Computed values

PbSnO2 (Imma), (110) slab, 7.9 Å thick film
functional: DFT-LDA
remark: doubtful: it includes the strain energy of another functional's geometry
surface energy: 0.6 J/m²

Ge2Si3C3Sn2 (P3m1), Si_Ge^0 defect (3-fold site), 30-atom supercell, referenced to the pure elements
functional: r2SCAN+rVV10
remark: doubtful: it includes the strain energy of another functional's geometry
formation energy: -0.2 eV

Li2ScInO4 (I-4m2), (100) surface, 6.4 Å film
functional: SevenNet-0 (machine-learned potential)
surface energy: 0.7 J/m²

Ag4AuCuSn6 (R-3)
functional: optB88-vdW
calculated band gap: 0.0 eV